Simulation summary

Crystal; Space group; System; Functional; Remark; Principal component of A(¹⁷⁷Hf) with the smallest absolute value [MHz]; ¹⁷⁷Hf principal hyperfine coupling constant (middle by magnitude) [MHz]; Hafnium-177 hyperfine interaction tensor eigenvalue farthest from zero [MHz]
HZO; Pc, No. 7; substitutional tungsten impurity at the hafnium site complexed with a substitutional aluminum impurity at the zirconium site, polar orthorhombic phase, Hf and Zr in alternate (001) planes, charge -1, spin 1, about C1 symmetry, nucleus: Hf with 7 O at 2.05 to 2.24 Å, 3.46 Å from the atom with the most spin; HSE06; "hardly checked against measurements for such a metal; the isotropic part lacks core polarization"; 6.41; 6.83; 7.56
monoclinic hafnium oxide; P21/c, No. 14; substitutional tin impurity at the hafnium site complexed with a substitutional sulfur impurity at the oxygen site, charge +1, spin 1/2, on the O site with 3 Hf at a mean 2.08 Å, about C1 symmetry, nucleus: Hf with 7 O at 2.05 to 2.31 Å and 1 S at 2.88 Å, 2.88 Å from the atom with the most spin; HSE06; "this charge is never the stable one; the isotropic part lacks core polarization"; -11.2; -12.2; -12.6
zircon-type hafnium silicate; -; substitutional titanium impurity at the hafnium site complexed with a substitutional boron impurity at the silicon site, charge 0, spin 1/2, about Cs symmetry, nucleus: Hf with 8 O at 2.09 to 2.31 Å, 2.31 Å from the atom with the most spin; HSE06; "hardly checked against measurements for such a metal; a lower, rearranged state exists; the isotropic part lacks core polarization"; -13.4; -13.8; -15.3